Computed values

PBE run on SnSi [F-43m] finished: mixing energy relative to Si and Sn in the Fd-3m structure = 150.5 meV/atom
PET-OMat-S (machine-learned potential) run on ordered Sn0.875Si0.125 [P-43m] finished: mixing energy relative to Si and Sn in the Fd-3m structure = 65.72 meV/atom
r2SCAN run on ordered Sn0.25Si0.75 [P-4m2] (remark: doubtful: it includes the strain energy of another functional's geometry) finished: mixing energy relative to Si and Sn in the Fd-3m structure = 135.8 meV/atom